RhNbO4 (rhodium niobium oxide) in I41md, #109 by r²SCAN -> electron polaron mass 5.1 m_e
SrMg3TiN4 (strontium magnesium titanium nitride) in Cm, #8 by r²SCAN -> electron polaron mass 2.7 m_e
TlTbSe2 in R-3m by r2SCAN+rVV10 and r2SCAN -> electron polaron mass 1.6 m_e
PbCrO4 in P21/c by r²SCAN -> electron polaron mass 3.2 m_e